First-principles data

r2SCAN+U run on monoclinic Ca₂NiMoO₆ [C2/m] finished: highest magnetic moment on any atom = 1.69 μB, magnetic polarization J = 0.00 T, energy advantage of parallel spin alignment over the best alternative arrangement = -16 meV per magnetic atom
r2SCAN meta-GGA run on triclinic Nd₂Tb₄O₈(O₂) [P1̄] finished: volume per atom = 14 Å³/atom
r2SCAN meta-GGA run on rhombohedral Ag₄RuO₅ [R3̄m] finished: volumetric mass density = 8.05 g/cm³, energy relative to competing phases = 203 meV atom⁻¹, atomization energy per atom = 3.47 eV/atom, DOS(EF) = 0.52 per eV per atom
r2SCAN meta-GGA run on Mn8CuAl3B8 [P2/m] finished: bulk elastic modulus = 148 GPa
r2SCAN+rVV10 run on BrF5 [P21/c] finished: magnetization M = 0.0 μ_B/atom
r2SCAN+rVV10 run on trigonal Sn(OH)Br [P3] finished: volume per atom = 19 Å³/atom
PBEsol+DMFT at 600 K with a fixed double counting run on CrRu4Ga3 [I4/mmm], double counting: fixed, kelvin: 600 finished: proportion of states on the magnetic ions at the poorer edge of the DMFT band gap, defined as 0 if the gap is absent or set by a broad band = 0.00 %
r2SCAN+rVV10 run on orthorhombic Ba₂Sr₂BeO₅ [Pmc2₁] finished: calculated electronic band gap = 3.1 eV
r2SCAN meta-GGA run on triclinic LaAu₂InO₄ [P1̄] finished: volume per atom = 16 Å³/atom
r2SCAN meta-GGA run on BaCoO2 [C2] finished: bulk elastic modulus = 79 GPa
r2SCAN+U run on monoclinic Hf₂TiO₅ [P2₁/c] finished: calculated min. direct gap = 1.12 eV
r2SCAN+U run on cubic BaCu₂Ni₂F₁₂ [Pn3̄] finished: shear modulus = 50 GPa, modulus of elasticity in tension = 113 GPa